Compound	Symmetry	System	Method	Remark	Result
Nb4O5	P42/nmc	Lu substitutional on Nb, 1 in 16	DFT (r2SCAN)	-	N(E) within ~0.4 eV of EF 0.277 states/eV per atom
AgSrBa3	Pm-3m	Pd substitutional on Ag, 25% Pd	DFT (r2SCAN)	-	N(E) within ~0.4 eV of EF 1.103 states/eV per atom
Sc2GeTe	P63/mmc	Sb substitutional on Ge, 1 in 8	r²SCAN+rVV10	-	N(E) within ~0.4 eV of EF 0.262 states/eV per atom
Cu2CdGeTe4	I-42m	Pb substituting for Cd, 1 in 5	r²SCAN50	-	calculated largest energy gap near the Fermi level 3.167 eV; calculated gap between the highest occupied and lowest unoccupied levels 3.167 eV
AlSc2Y	P4mm	(110) facet, 7.0 Å film	PET-OMat-S (machine-learned potential)	-	specific surface energy 1.0 J m-2
Ag3PSe4	Pmn21	(100) facet, 11.8 Å film	DFT (PBEsol)	-	calculated band-gap energy 0.8 eV
YLaPS	R3m	neutral native Y interstitial, 52-atom cell	DFT (r2SCAN)	-	N(E) within ~0.4 eV of EF 0.383 states/eV per atom
CdFe4Ta	F-43m	-	AM05	-	N(E) within ~0.4 eV of EF 0.807 states/eV per atom; electron spin polarization in an energy window around EF -5.72 %; maximum site-projected spin moment 1.616 μB
MoTiC	R3m	(11-20) facet, 7.5 Å film	HISS	-	work function Φ 3.4 eV
ordered Hf0.5Zr0.5SnS4	I-4m2	(100) facet, 4.2 Å film	DFT (PBEsol)	-	specific surface energy 0.4 J m-2
YNbN2	P63/mmc	-	r²SCAN+SOC	doubtful: the average over energy may be far from the value at the Fermi level itself, and can even change the other way	N(E) within ~0.4 eV of EF 0.022 states/eV per atom
lonsdaleite Si	-	(10-11) facet, 4.4 Å film, hydrogen-capped	TASK	-	conduction band minimum below the vacuum level 2.9 eV